Simulation summary

| compound | symmetry | case | theory | volume [Å³ per atom] |
|---|---|---|---|---|
| O6SrW2 | P-31m, No. 162 | - | DFT-PBEsol | 14 |
| La3YAu4Sn4 | C2/m | - | DFT-HSE06 | 26 |
| AlCo8NbTi2 | Fmmm, No. 69 | +2% equibiaxial strain in (001) | DFT-r2SCAN | 12 |
| Ta3Pd | Cmmm | at 12 GPa | PET-OMat-S (machine-learned potential) | 16 |